Calculated properties

At the HSE06 on r2SCAN geometries level, an O atom (bonded to 2 Ga and 2 Zn; 3.35 Å from the defect) at an O vacancy (charge 0; the missing O was bonded to 2 Ga and 1 Zn; nearest metals Ga at 1.4 Å, Zn at 1.8 Å, Ga at 2.0 Å, Zn at 3.1 Å and Zn at 3.2 Å) in amorphous Ga-Zn oxide (Ga:Zn = 1:1) (remark: such values missed their lab check; a learned potential made the glass) shows a ¹⁷O quadrupolar coupling constant C_Q of 3.77 MHz.
At the r2SCAN meta-GGA level, an O atom (bonded to 3 In and 1 Zn; 2.43 Å from the defect) at an O vacancy with one H 2.9 Å away (charge -1; as H on metal; the missing O was bonded to 1 In and 3 Zn; the metals nearest to the vacant site are Zn at 1.5 Å, Zn at 1.6 Å, Zn at 1.9 Å, In at 2.7 Å and In at 2.9 Å) in amorphous ternary oxide containing indium and zinc in a mole ratio of 1 to 2 (remark: such values missed their lab check; a learned potential made the glass; metals trap two of the electrons, and in HSE06 such forms are almost never as stable as charge +1; the sign means little, as η is near 1) shows a ¹⁷O quadrupolar coupling constant C_Q of -1.59 MHz and an EFG asymmetry parameter η of 0.93.
According to r2SCAN meta-GGA, an O atom (bonded to 3 In and 1 Zn at 1.99 to 2.22 Å) in amorphous ternary oxide containing indium and zinc in a mole ratio of 1 to 1 (sample 7, generated by quenching, no defect introduced) (remark: such values missed their lab check; a learned potential made the glass) has a ¹⁷O quadrupolar coupling constant C_Q of -2.07 MHz and an EFG asymmetry parameter η of 0.12.
At the LAK on r2SCAN geometries level, an O atom (bonded to 2 In and 1 Ga; 2.55 Å from the defect) at an O vacancy holding one H (charge -1; as H on metal; the missing O was bonded to 3 In; nearest metals In at 1.7 Å, In at 1.7 Å, In at 2.2 Å, Zn at 3.1 Å and Zn at 3.3 Å) in amorphous InGaZnO4 with a low mass density of 4.75 g cm⁻³ (remark: such values missed their lab check; a learned potential made the glass; it may ionize in a larger cell; metals trap two of the electrons, and in HSE06 such forms are almost never as stable as charge +1) shows a ¹⁷O quadrupolar coupling constant C_Q of 3.66 MHz.